First-principles data

Crystal, Space group, experiment, Method, Formation energy [eV/atom]
Ca7Mn16BeAs16, Cm, -, HSE06, -0.8
cobalt pentlandite (Co9S8), -, formation enthalpy -197 kcal/mol (298 K), r2SCAN+rVV10, -0.4
HfNb2C2, Immm, -, r2SCAN, -0.7
Ba2SnSiAs4, C2/c, -, r2SCAN, -0.8
Li2CaO2, Pnma, -, r2SCAN, -2.4
Hg3As4O12I2, C2/m, -, r2SCAN+rVV10, -1.1
IrGe4, P3121, -, r2SCAN, -0.1
double perovskite NaBa2IO6, -, -, r2SCAN+rVV10, -2.1
lutetium(III) telluride, C2/m, -, r2SCAN+rVV10, -1.5
Cr2ZrTe4, P31m, -, r2SCAN+rVV10, -0.7
Cu3HfTa3O12, R-3, -, r2SCAN, -2.5
Ca2Y2As2SeS, I4/mmm, -, r2SCAN+rVV10, -2.1
Co15Ru15In2Al28, P4/mmm, -, r2SCAN, -0.6
Ca5SnS6, P-3m1, -, HSE06+D3, -2.1
ScTiNi2Pt4, I4/mmm, -, r2SCAN, -0.9
SnSi2O5, P21/c, -, r2SCAN, -2.6
Ni8PdCu, P4/m, -, r2SCAN+rVV10, 0.0
BiTcO5, P-1, -, r2SCAN+rVV10, -1.5
sulfur(IV) oxide, Aea2, -, r2SCAN, -1.0
TaNb2Pb, P4/nmm, -, r2SCAN+rVV10, 0.1
Zr2InCSb, P3m1, -, r2SCAN, -0.6
gallia, C2/m, "Ga2O3 (monoclinic, C2/m): formation enthalpy -1089.1 kJ/mol (298 K)", r2SCAN+rVV10, -2.1
NaZr3Nb6N6S6, P-31m, -, PBEsol, -1.5
YHf6N9, R-3, -, PBEsol, -1.7